[r2SCAN+rVV10] 2H-WTe2: r2SCAN-BTE κl ∥ a at 300 K = 26.19 W/m·K, b-axis lattice thermal conductivity at 300 K from the Boltzmann transport equation with r2SCAN = 26.19 W/m·K, κL along c at 300 K (r2SCAN-BTE) = 2.36 W/m·K, mean free path above which phonons carry half of the heat at 300 K (Boltzmann transport, r²SCAN) = 123.7 nm, isotopically pure average lattice thermal conductivity at 300 K (r2SCAN, BTE) = 18.77 W/m·K, r2SCAN BTE 4ph share of heat-carrying phonon scattering at T = 300 K = 3.3 %
[r2SCAN] iridium aluminum germanide IrAlGe (No. 99): mass density = 10.04 g cm⁻³, energy above the convex hull of competing phases = 274 meV per atom, cohesive energy = 5.28 eV per atom, N(EF) = 0.281 per eV per atom
[r2SCAN] ScNb7Ni2 (P4/mmm): modulus of rigidity = 32 GPa, elastic modulus = 90 GPa
[r2SCAN] pyrochlore Hg2Ta2O7, (1 1 1)-oriented surface: E_surf = 1.12 J/m2
[r2SCAN] ordered Mg2.5Zn0.5Sb2 (No. 156), temperature: 300: κL along c at 300 K (r2SCAN-BTE) = 0.83 W/m·K
[r2SCAN] RaSiO3 (No. 19): mass density = 5.88 g cm⁻³, energy above the convex hull of competing phases = -10 meV per atom, cohesive energy = 6.10 eV per atom
[Meep, on r2SCAN with the gap of HSE06] rhodium vanadium oxide RhVO4 (No. 78): extinction ratio of the wire grid at 248 nm = 43.4 dB, wire-grid transmittance T at λ = 248 nm = 43 %
[HSE06] PbCO3 (No. 155): computed energy gap = 4.48 eV [expt.: PbCO3 (Pnma): band gap 4.4 eV]
[r2SCAN with the gap of HSE06, with independent particles] CdSbO2Br (No. 63), gap: HSE06, wavelength: 193, period: 100, width: 30, height: 150: film RI at 193 nm = 2.45, optical constant k of the film at 193 nm = 1.07
[Boltzmann equation in r2SCAN+rVV10] ordered Mg0.5Zn0.5Se (No. 115): off-diagonal share of the lattice thermal conductivity at 300 K from r2SCAN Boltzmann transport = 0.00 %, κL,max/κL,min at 300 K (r2SCAN, BTE) = 1.14, κ_lat along the lowest-conductivity axis (T = 300 K, r2SCAN+rVV10) = 14 W/m·K, r2SCAN BTE mode-averaged phonon linewidth normalized by frequency at 300 K = 0.70 %, orientation-averaged phonon thermal conductivity at 300 K from r²SCAN Boltzmann transport calculations = 15.25 W/m·K
[r2SCAN's bands with HSE06's correction to the gap (with spin-orbit coupling)] ordered Mg0.5Cd0.5Te2 (No. 148), temperature: 900, doping: 19: computed band gap with SOC (negative for band overlap) = 1.35 eV
[r2SCAN+rVV10] scandium chromium sulfide Sc6CrS8 (No. 139): mass density = 3.49 g cm⁻³, energy above the convex hull of competing phases = 61 meV per atom, cohesive energy = 5.59 eV per atom, N(EF) = 0.32 per eV per atom